First-principles data

| Crystal | Symmetry | System | experimental value | Theory | Calculated band gap [eV] |
|---|---|---|---|---|---|
| MgCuO2 | Cmme | +3% uniaxial strain along [010], other dimensions held | - | DFT-HSE06 | 0.00 |
| CdMgSSe | P3m1 | - | - | optB86b-vdW | 1.63 |
| trigonal HfMoS<sub>3</sub>Te | P3m1 | +1.6% biaxial strain parallel to (0001) | - | rVV10 | 0.00 |
| tetragonal TiRhCo<sub>2</sub> | I4/mmm | at p = 4.5 GPa | - | HISS | 0.00 |
| tetragonal Sr<sub>3</sub>In<sub>2</sub>O<sub>5</sub>Se | P4/mmm | same cell size and shape as Ba<sub>3</sub>In<sub>2</sub>O<sub>5</sub>Se | - | DFT-HSE06 | 0.91 |
| orthorhombic MnPtNi<sub>4</sub> | Cmmm | +0.75% [100] uniaxial strain | - | DFT-HSE06 | 0.00 |
| MgSe | I-4m2 | - | MgSe (zincblende, F-43m): band gap = 4.0 eV | DD-r²SCANH | 4.59 |
| monoclinic AlBN<sub>2</sub> | Cm | at p = 4.5 GPa | - | optB88-vdW | 3.04 |
| Sc3In3GaN7 | R3m | -0.5% biaxial strain in the (0001) plane | - | DFT-PBEsol | 0.54 |
| Bi2SiO5 | Cmc21 | -0.5% biaxial strain in the (100) plane | - | MVS | 3.59 |
| orthorhombic ScAgHfS<sub>4</sub> | Imma | - | - | DFT-r2SCAN | 0.97 |
| rhombohedral CuGaSi<sub>2</sub>O<sub>6</sub> | R32 | - | - | DFT-HSE06 | 1.89 |